Computed values

CoNi2 (I4/mmm) by r²SCAN+SOC => density of states within about 0.2 eV of the Fermi energy 0.831 states/eV per atom, max. atomic spin moment m_s 1.937 μB, maximum absolute site-resolved orbital moment m_orb 0.084 μB
NbVB8 (#12) by PET-MAD-S 1.6 (machine-learned potential) => bulk modulus K 255 GPa
Na2SnAs2 (#164) by PET-OMat-S (machine-learned potential) => V/N 25 Å3/atom
Na2HfCl2Br4 (#12) by PET-OMAD-S (machine-learned potential) (remark: without LO-TO splitting) => ω_max(Γ) 286 cm-1
Ba2MgCu (#160), fixed Ba2MgPd cell by DFT (PBEsol) => phonon-limited basal-plane resistivity at 300 K 41.18 uOhm cm, c-axis electron-phonon resistivity at 300 K 84.94 uOhm cm, electron-phonon coupling strength λ 0.439, average distance an electron travels between collisions at 300 K 4.442 nm
RbAgS (#187) by MACE-MPA-0 (machine-learned potential) => formation energy -0.6 eV per atom
Pt2Te (P63/mmc), +1.5% uniaxial strain along [1-100] by r2SCAN meta-GGA (remark: without LO-TO splitting) => ω_max(Γ) 163 cm-1
Rb2LiIrBr6 (#164), (11-20)-plane biaxial strain: +2.4% by HSE06 hybrid DFT => V/N 33 Å3/atom
ZnCd2Se3 (#9) by DFT (PBEsol) => lowest optical phonon frequency at Γ (imaginary shown as negative) 37.09 cm-1
CaSnSeO6 (P312) by HSE06 hybrid DFT => calculated bandgap 4.2 eV
Pb3GeSe4 (#123), fixed Pb3SnSe4 cell by r2SCAN meta-GGA => lowest optical phonon frequency at Γ (imaginary shown as negative) -136.9 cm-1
BaLaZn2Si2 (P-3m1), +2% biaxial strain in the (0001) plane by DFT (PBEsol) (remark: without LO-TO splitting) => ω_max(Γ) 283 cm-1
ordered Ta5Mo0.5W0.5 (#2) by PET-OMat-S (machine-learned potential) => Voigt–Reuss–Hill shear modulus 41.63 GPa, VRH-averaged elastic modulus E 116.6 GPa, highest zone-center phonon frequency of the computed cell 191.8 cm-1, alloy formation enthalpy from the C2/m parent compounds Ta5Mo and Ta5W -0.166 meV/atom, polycrystalline Poisson's ratio ν (Hill average) 0.400, longitudinal sound velocity v_l (polycrystalline) 3.933 km s⁻¹
Cu3Au3As2 (#69) by r²SCAN+D3(BJ) (remark: doubtful) => orientationally averaged effective hole mass (harmonic average) 0.512 mₑ
BaCaPI (#160) by PET-OMat-S+D3(BJ) (machine-learned potential) => formation energy -1.6 eV per atom
NaLiSc2Te4 (I-4) by mBEEF => CBM effective mass 1.63 mₑ
ilmenite-type zinc metatitanate, (0001)-plane biaxial strain: +1.2% by rigid-ion Morse (force field) => V/N 11 Å3/atom
ZnGa2Se3S (#8) by HSE06 hybrid DFT => average distance between Se and its 3 nearest neighbours 2.440 angstrom, average distance between S and its 3 nearest neighbours 2.327 angstrom
Sb2SSeTe (#11) by vdW-DF2 => V/N 34 Å3/atom
HfMoNi6 (#187) by r2SCAN meta-GGA => V/N 12 Å3/atom
CoAuSn4 (#123) by HSE06 hybrid DFT => V/N 22 Å3/atom
Ge3C (#164) by HSE06 hybrid DFT => formation energy 0.6 eV per atom
Ba4PIBr4 (#8) by HSE06 hybrid DFT (remark: doubtful: it includes the strain energy of another functional's geometry) => alloy formation enthalpy from the C2/m parent compounds Ba4PI5 and Ba4PBr5 4.835 meV/atom
GaAlP2 (P3m1), +3% uniaxial strain along [11-20], other dimensions held by r2SCAN meta-GGA => average nearest-neighbour interatomic distance 2.378 angstrom, minimum first-shell coordination distance d_min of Ga 2.380 angstrom, longest Ga bond length in the first coordination shell 2.400 angstrom